Computed values

We ran DFT (r2SCAN) on Al1 S4 Y5 (I4/m, no. 87) and found that its theoretical electronic band gap is 0.00 eV.
When Ca1 O3 (Aea2, no. 41) is calculated with GW (G0W0 from r2SCAN), the theoretical electronic band gap is 6.03 eV.